At the PBEsol level, the band of the O-H stretch of weakly hydrogen-bonded OH bonded to Si (the higher in wavenumber of 2 such; 2 modes per cell) at the reacting site after the step O-H* + HfCl4 → O-HfCl3* + HCl on α-cristobalite SiO2(101) slab bearing 4.9 single silanols (≡Si-OH) per square nanometer of surface (slab model with a cell area of 1.6 nm²) (remark: the product may have lower forms) shows a ⟨d⟩ of the stretching bonds of 0.978 Å.